cubic Co11Pb5 [#221] / GGA-PBEsol / volume 14.2 Å³ per atom
tetragonal TiMnRh2 [#123] / r²SCAN / density of states within about 0.2 eV of the Fermi level 0.193 states/eV per atom / mean Fermi velocity 3.467 10⁵ m/s / spin polarisation near the Fermi level 11.37 % / largest spin moment on one atom 4.012 μB
tetragonal Pd8Zn2P [#123], substitutional Cd on the Zn site (Cd_Zn), 1-in-8 replacement / r²SCAN+D3(BJ) / density of states within about 0.4 eV of the Fermi level 0.611 states/eV per atom
Zn3In, slab cut parallel to the (001) plane, t ≈ 8 Å, outermost In atoms replaced with Al / HSE06 / theoretical band gap 0.00 eV